Simulation summary

crystal, space group, case, theory, remark, calculated bandgap energy [eV]
BaRhBiO6, P312, "(11-20) surface, 5.4 Å film", HSE06, -, 1.3
Sr2HfBiO6, P21/c, -, HSE06, "doubtful: a missing or small moment may come from starting with too little spin, or none", 0.0
LaIrAl3, -, "(100) slab, slab thickness of about 9 Å", r²SCAN, -, 0.0
Li3Tl2Br5, "C2/m, no. 12", "(010) face, 6.3 Å thick", GAM, -, 3.1
In2GeSTe2, "I4mm, no. 107", "(110) face, 11.8 Å thick", SG4, -, 0.0
Fr4RbBr5, "Immm, no. 71", "(010) face, 14.5 Å thick", PBEsol, -, 3.9
Y5Pd4In, P4/mmm, "(110) surface, 9.9 Å film", HSE12s, -, 0.0
Cd5Hg7S10Se2, "Pm, no. 6", -, B3LYP, -, 1.0
WRu3Al2, -, "(110) film, about 8 Å thick ({110} on the underlying cubic axes)", HISS, -, 0.0
CoNi2Al2, -, "(10-11) film, about 9 Å thick (on the ordered crystal's own axes), with In for the outermost Al", HSE12s, -, 0.0
Cr2AgS4, "C2/m, no. 12", -, HSE12, -, 0.0
platinum(II) sulfate (PtSO4), "Cmcm, no. 63", -, PBE0-1/3, -, 3.2
WMo8, I4/mmm, "(100) surface, 9.4 Å film", HSE06, -, 0.0
HfP2O6F2, P-3m1, -, HSE12s, -, 7.1
Ta2WN3, "P-6m2, no. 187", "(11-20) face, 5.8 Å thick", r²SCAN+SOC, -, 0.0
V2Al3, "P4/m, no. 83", "(100) face, 9.0 Å thick", HSE06, -, 0.0
MoRu3Al2, "P4/mmm, no. 123", "(110) face, 8.4 Å thick", LDA, -, 0.0
CaCu2Al, -, "(11-20) slab, ~10 Å thick, outermost Al replaced by Ga", vdW-DF-cx, -, 0.0
HfTiS2Se2, "C2/m, no. 12", "ultrathin sheet, 2 ML", HSE06+D3, -, 0.8
IrAl3, Pnma, -, HSE06, -, 0.0
Sc2Rh4Ag2B, "I4/mmm, no. 139", -, HISS, -, 0.0
Cu5Zn6, Immm, -, SG4, -, 0.0
LaPdAs, "Cmcm, no. 63", -, vdW-DF, -, 0.0
PdGeBi, "C2/m, no. 12", -, HSE06, -, 0.0